DFT results

BaAu2Sn2 in P4/nmm; r²SCAN; spectral reflectance R(λ) at 450 nm: 49 %; spectral reflectance R(λ) at 550 nm: 50 %; spectral reflectance R(λ) at 633 nm: 55 %; spectral reflectance R(λ) at 650 nm: 55 %
Ca2In3 in Fdd2; r²SCAN; spectral reflectance R(λ) at 450 nm: 55 %; spectral reflectance R(λ) at 550 nm: 68 %; spectral reflectance R(λ) at 633 nm: 70 %; spectral reflectance R(λ) at 650 nm: 70 %